Computed values

rhombohedral Ga$_2$O$_3$(0001) deposited on fcc Ni(111) was studied in r2SCAN+rVV10 (remark: this method missed its lab check), where its out-of-plane static dielectric constant of the film equals 17.8. Within r2SCAN+rVV10, Pm-3m Ba3SnO(111) on P21/c BaO2H2(001) (remark: this method failed a lab check: work of separation) is found to have a W$_{sep}$ of 1.04 J/m². crystalline W$_3$HfN$_4$/ZrO$_2$, with 4.5 interfacial O atoms per nm² was studied in DFT (r2SCAN) (remark: a learned potential made the glass; this method failed its lab check), where its effective workfunction Φ$_{eff}$ equals 4.382 eV. the SiC(110) [F-43m]/trigonal SrMg$_2$Bi$_2$(0001) interface was studied in r2SCAN+rVV10 with HSE06 band edges, where its valence band offset ΔE$_v$ (positive if lower in SrMg$_2$Bi$_2$) equals -1.78 eV and its conduction band offset ΔE$_c$ (positive if lower in SrMg$_2$Bi$_2$) equals -0.12 eV. pyrite CoS$_2$(100) deposited on tetragonal TiAl$_3$(001) was studied in r2SCAN+rVV10, where its W$_{sep}$ equals 2.53 J/m² and its d$_{min}$ (film–substrate) equals 2.28 Å. monoclinic HfTe$_3$(001) deposited on cubic KNiF$_3$(110) was studied in r2SCAN+rVV10 (remark: this method failed a lab check: work of separation), where its W$_{sep}$ equals 0.33 J/m². Within r2SCAN with hybrid band edges, a Si$_{0.8}$In$_{0.2}$O$_{1.9}$/GaN gate stack (remark: a learned potential made the glass) is found to have a valence band offset ΔE$_v$ (positive if lower in Si$_{0.8}$In$_{0.2}$O$_{1.9}$) of 2.263 eV. Pb deposited on CdZnTe$_2$(110) was studied in DFT (r2SCAN), where its γ$_{int}$ equals 0.26 J/m².